| Formula | Space group | System | Theory | Result |
|---|---|---|---|---|
| POF | P2₁ | +1.2% [001] uniaxial strain | HSE06+BSE | binding energy of the lowest direct exciton 1.627 eV; energy of the lowest bright exciton 4.024 eV; refractive index at 589 nm with excitons 1.802 |
| XeF₄ | I4/m | [001], [110] shear strain component = +4.5% | HSE06+BSE | binding energy of the lowest direct exciton 3.499 eV; energy of the lowest bright exciton 3.576 eV |
| Ag₃SO₄F | P-43m | - | HSE06+BSE | binding energy of the lowest direct exciton 0.796 eV; refractive index at 589 nm with excitons 1.874 |
| C6HF2N3O6 | C2 | at 1.5 GPa | G0W0+BSE | binding energy of the lowest direct exciton 3.778 eV; energy of the lowest bright exciton 4.372 eV |
| C4H5IN2O | P-1 | at 8 GPa | HSE06+BSE | binding energy of the lowest direct exciton 0.760 eV; energy of the lowest bright exciton 3.557 eV; refractive index at 589 nm with excitons 2.150 |
| Sc₂PAlO₆ | R3 | - | HSE06+BSE | binding energy of the lowest direct exciton 1.064 eV; energy of the lowest bright exciton 3.283 eV; refractive index at 589 nm with excitons 2.075 |
| C₄H₈N₁₀O₈ | P-1 | -1.6% biaxial strain parallel to (010) | HSE06+BSE | binding energy of the lowest direct exciton 2.103 eV; energy of the lowest bright exciton 2.181 eV |
| CSe₂ | Pbcn | - | HSE06+BSE | binding energy of the lowest direct exciton 1.998 eV |
| ScBN2 | R3m | - | G0W0+BSE | binding energy of the lowest direct exciton 0.427 eV; energy of the lowest bright exciton 3.631 eV; refractive index at 589 nm with excitons 2.768 |
| ZrP₂O₆H₂ | P-3m1 | -0.8% biaxial strain parallel to (0001) | HSE06+BSE | binding energy of the lowest direct exciton 1.207 eV; energy of the lowest bright exciton 5.539 eV; refractive index at 589 nm with excitons 1.816 |
| CIF₃ | Cmc2₁ | -1.5% biaxial strain parallel to (010) | HSE06+BSE | binding energy of the lowest direct exciton 2.351 eV |
| C₇H₁₀N₂O₂ | P-1 | external pressure of 6 GPa | HSE06+BSE | binding energy of the lowest direct exciton 2.090 eV; energy of the lowest bright exciton 4.491 eV; refractive index at 589 nm with excitons 1.866 |